| Crystal | Symmetry | Case | Method | Remark | Result |
|---|---|---|---|---|---|
| monoclinic ordered Ta0.5Nb0.5W | P2/m, no. 10 | - | SG4 | - | mean atomic volume 17 Å³/atom |
| cubic Li3Ga | Fm-3m, no. 225 | (110) biaxial strain, ε = -1.2% | LDA | - | calculated electronic band gap 0.0 eV |
| monoclinic ordered Sb2Se2Te0.5S0.5 | P2/m, no. 10 | (001) biaxial strain, ε = -1.5% | vdW-DF2 | - | ΔE vs. the undeformed cell 3.261 meV per atom; mean in-plane stress σ_∥ (positive = tensile) -1.091 GPa |
| orthorhombic Sc2HfN3 | Immm, no. 71 | - | rMS-RPBEl | - | formation energy -1.8 eV per atom |
| triclinic La2YScO6 | P1, no. 1 | - | MACE-MPA-0 (machine-learned potential) | - | shear modulus (VRH average) 49.37 GPa; VRH-averaged elastic modulus E 130.5 GPa; maximum zone-centre vibrational frequency of the computational cell 554.6 cm-1; mixing energy relative to Y3ScO6 and La3ScO6 in the R-3 structure 11.29 meV per atom; VRH Poisson's ratio 0.321; longitudinal wave velocity of the polycrystalline aggregate 5.951 km s⁻¹ |
| LiHg2BSe4 | I-4 | +3% biaxial strain in the (001) plane, other dimensions held | PET-MAD-S 1.6 (machine-learned potential) | without LO-TO splitting | top zone-centre optical mode 506 cm-1 |
| monoclinic Ag6AsPS8 | Pm, no. 6 | under uniaxial strain of -2.4% in the [100] direction | CHGNet 0.3.0 (machine-learned potential) | - | lowest ω_opt(Γ) (< 0 if imaginary) 16.04 cm-1 |
| triclinic manganese orthovanadate (Mn3V2O8) | P-1, no. 2 | - | r2SCAN | - | ρ 3.919 g/cm3; mean NN distance 1.792 angstrom; a 5.356 angstrom; b-axis lattice constant 5.357 angstrom; length of lattice vector c 6.753 angstrom; mean distance between the Mn site and its first-shell neighbors 2.075 angstrom |